Calculated properties

Within transition-state theory on rev-vdW-DF2//r2SCAN+rVV10, the etch step (*O)SiF3 + H2O(g) → *OH + SiF3(OH)(g) (H2O breaking the last Si-O back bond; once the site has reacted with 2 HF) on α-cristobalite SiO2(101) with 4.9 NH2 per nm² (1.63 nm² cell) (remark: r2SCAN+rVV10 missed its lab check on barriers; the surface is metastable, as it has a lower form) is found to have a log₁₀ of the barrier-crossing rate (s⁻¹ per free site) from the gas phase at 25 °C and 1 Torr of -8.9, a log₁₀ of the barrier-crossing rate (s⁻¹ per free site) from the gas phase at 250 °C and 1 Torr of -4.6, a log₁₀ of the barrier-crossing rate (s⁻¹ per free site) from the gas phase at 600 °C and 1 Torr of -2.2, a log10 of the elementary-step rate constant in s⁻¹ from the adsorbed state at T = 25 °C of -4.9, a log10 of the elementary-step rate constant in s⁻¹ from the adsorbed state at T = 250 °C of 2.8 and a log10 of the elementary-step rate constant in s⁻¹ from the adsorbed state at T = 600 °C of 6.9.